Calculated properties

| Formula | Symmetry | Functional | Total magnetic moment per atom [μB/atom] | measured |
|---|---|---|---|---|
| Hf₃Pb₂C₂ | P6̄m2, hexagonal | DFT (r2SCAN) | 0.00 | - |
| Ca₁₂Si₃O₁₆(OH)₄ | P4̄2c, tetragonal | DFT-PBEsol | 0.00 | - |
| Nb3VO10 | P21/c | DFT (r2SCAN) | 0.00 | - |
| manganochromite (manganese chromite) | - | r²SCAN+U | 0.14 | saturation moment per atom = 0.171 μB (spinel, 4 K) |